Simulation summary

Ru2Co2PtSi10 (R3m) was studied in r2SCAN, where its enthalpy of formation equals -0.37 eV per atom. Within r2SCAN, Sr2MnFeO6 (P4/mmm) (+1.6% biaxial strain in the (100) plane) is found to have a magnetic moment of 0.70 Bohr magnetons per atom.